Computed values

## Cu3 cluster on H-terminated Si(110) (one H per top Si atom)
r2SCAN+rVV10 results
remark: this method missed its lab check; reactions weren't searched for, so a lower one may exist
energy difference E(surface bonds broken) − E(lowest intact form): -2.10 eV

## a 5-atom Mo cluster on α-cristobalite SiO2(101) with 4.9 F per nm²
r2SCAN+rVV10 results
remark: this method missed its lab check; reactions weren't searched for, so a lower one may exist
energy difference E(surface bonds broken) − E(lowest intact form): -0.79 eV

## W_2 cluster on uncovered β-Mo2N(001)
DFT (PBEsol) results
remark: the same calculation in r2SCAN+rVV10 missed its lab check; reactions weren't searched for, so a lower one may exist
energy difference E(surface bonds broken) − E(lowest intact form): -1.43 eV

## cobalt cluster (n = 2) on a monolayer WSe2 support
r2SCAN+rVV10 results
remark: this method missed its lab check; reactions weren't searched for, so a lower one may exist
energy difference E(surface bonds broken) − E(lowest intact form): -1.41 eV

## 3-atom W cluster on TiN(111), with a full layer of O in the places of the next N, and H on one O in three
r2SCAN+rVV10 results
remark: an idealized termination; this method missed its lab check; reactions weren't searched for, so a lower one may exist
energy difference E(surface bonds broken) − E(lowest intact form): -3.39 eV

## a 2-atom W cluster on hydroxylated α-Al2O3(0001), with 15.3 bridging OH per nm²
r2SCAN+rVV10 results
remark: this method missed its lab check; reactions weren't searched for, so a lower one may exist
energy difference E(surface bonds broken) − E(lowest intact form): -1.53 eV

## tantalum cluster (n = 2) on a monolayer MoS2 support
r2SCAN+rVV10 results
remark: this method missed its lab check; reactions weren't searched for, so a lower one may exist
energy difference E(surface bonds broken) − E(lowest intact form): -4.10 eV